At the r²SCAN+rVV10 level, SrBi2 (space group P21/m) shows a mean formation energy of a set of vacancies of 0.73 eV.
According to r²SCAN, CaPt3 (space group Pm-3m) has a bulk modulus B of 161 GPa.
At the r²SCAN level, the (210) face of IrTiZr (space group Pnma) shows a surface formation energy of 2.07 J/m².
According to r²SCAN+rVV10, the (102) face of AlOsSc2 (space group P4/mmm) has a work function of 3.71 eV.
According to G₀W₀@r²SCAN (with r²SCAN's spin-orbit coupling added), defect chalcopyrite Ga2HgSe4 has a theoretical spin-orbit-corrected G0W0 minimum direct gap of 1.96 eV and a theoretical minimum direct gap minus fundamental gap from G0W0 with spin-orbit coupling of 0.00 eV.
At the r²SCAN+rVV10 level, a neutral Zn-site vacancy in BeZn2O3 (space group Imm2) (Zn-rich) shows an E_f of 6.03 eV.
According to r²SCAN, C at an interstitial site in Zr3GeN2 (space group P6_3/mmc) has a C binding energy (one added atom) of -1.27 eV, a relaxation volume of one C interstitial of 6.8 Å3 and a net spin moment change of the simulation cell after inserting one carbon atom of 0.00 Bohr magnetons.
According to r²SCAN, Fe4Mn4CaSr7O24 (space group R3m) (species: O2) has a mean ΔE for complete O2 loss of 8.18 eV per molecule and a relative mass loss Δm/m_0 on full O2 removal of 25.9 %.
At the r²SCAN+rVV10 level, Ta7Ru6B8 (space group P6/m) shows an atomic volume of 11.5 Å^3/atom.
According to r²SCAN+rVV10, Sr2OSe (space group P4/nmm) has a theoretical energy band gap of 2.82 eV.
At the r²SCAN+rVV10 level, Sr3CaS4 (space group Cmmm) shows a ρ of 3.42 g cm⁻³, an energy relative to competing phases of 14 meV per atom and an energy of cohesion of 5.02 eV atom⁻¹.
According to r²SCAN, against HSE06's band edges, Co at an interstitial site in W4Sr7O19 (space group C2/m) has a donor level below the CBM of 0.69 eV, a depth ΔE of the deepest defect level from the closer of E_c and E_v of 1.41 eV and an acceptor ionisation energy (E_A − E_V) of 3.83 eV.
At the B3LYP level, PdZn24Ca7O32 (space group P1) (remark: the magnetic order is undecided) shows a magnetic moment of 0.03 μB per atom.
According to r²SCAN, interstitial H in Sc5HfN4 (space group C2/m) has a H binding energy (one added atom) of 0.74 eV, a relaxation volume of one H interstitial of -0.9 Å3 and a net spin moment change of the simulation cell after inserting one hydrogen atom of 0.00 Bohr magnetons.
According to r²SCAN, SrNaSb (space group Pnma) has a G-modulus of 22 GPa and a modulus of elasticity in tension of 53 GPa.
At the r²SCAN level, Ge as a dilute alloying solute in IrCo2 (space group Cm) shows a solution energy of Ge of -0.09 eV, an enthalpy of solution of Ge at saturation of 0.58 eV and a volume change per Ge solute atom of 3.0 Å3.